Computed values

## substitutional Si on Al sites at the Al3Sc(111)/TaN(0001) interface (WC-type TaN, N-terminated), solute coverage 1 atom per 0.87 nm², 1:4 coincidence cell, 0° rotation, TaN strained -1.6% and -1.6%
r²SCAN results
remark: not checked against measurements; an idealized interface, with no sites tried inside the TaN; the conductor would break within itself first; the fracture surfaces are metastable
E_seg^FS, substitutional solute from bulk Al3Sc to the Al3Sc fracture surface (negative = bound): -0.57 eV

## sulfur on Al sites in the Al3Sc(111) / N-terminated TiN(111) coincidence interface, solute coverage 1 atom per 0.87 nm², 1:4 coincidence cell, 0° rotation, TiN strained -3.4% and -3.4%
r²SCAN results
remark: not checked against measurements; an idealized interface, with no sites tried inside the TiN; the conductor would break within itself first
E_seg^FS, substitutional solute from bulk Al3Sc to the Al3Sc fracture surface (negative = bound): -1.95 eV

## Cu-for-Al substitution at the coincidence-site-lattice interface of Al3Sc(111) with O-terminated α-quartz SiO2(0001), solute coverage 1 atom per 0.87 nm², 3:4 coincidence cell, 30° rotation, SiO2 strained 1.7% and 1.7%
r²SCAN results
remark: not checked against measurements; an idealized interface, with no sites tried inside the SiO2; the partner has distorted; a lower structure may exist; the conductor would break within itself first; the fracture surfaces are metastable; the bare oxygen-rich face may have a lower form
E_seg^FS, substitutional solute from bulk Al3Sc to the Al3Sc fracture surface (negative = bound): 0.07 eV

## Cl substituting for Al at the coincidence interface of Al3Sc(111) with Si-terminated 3C-SiC(111), solute coverage 1 atom per 1.16 nm², 4:13 coincidence cell, 13.9° rotation, SiC strained 4.1% and 4.1%
r²SCAN results
remark: not checked against measurements; an idealized interface, with no sites tried inside the SiC; the conductor would break within itself first; includes a transfer of charge that parted faces wouldn't have
segregation energy at the SiC fracture surface relative to substitutional solute in bulk Al3Sc (negative if favourable): -3.64 eV

## S replacing Sc at the coincidence interface between Al3Sc(111) and Ti(0001), 1 solute per 0.87 nm², 1:4 surface unit cell match, twist angle 0°, Ti strain -1.6% and -1.6%
r²SCAN results
remark: not checked against measurements; an idealized interface, with no sites tried inside the Ti; the conductor would break within itself first
E_seg^FS, substitutional solute from bulk Al3Sc to the Al3Sc fracture surface (negative = bound): -2.12 eV

## Al substituting for Sc at the coincidence interface of Al3Sc(111) with two sheets of graphene, antisite areal density 1/(0.87 nm²), 3-to-16 surface-cell match at 30° rotation, graphene strained 1.8% and 1.8% to fit
r2SCAN+rVV10 results
remark: not checked against measurements; an idealized interface, with no sites tried inside the graphene
free-surface segregation energy from a substitutional site in bulk Al3Sc (negative if bound) (antisite atom on the graphene fracture surface): 2.46 eV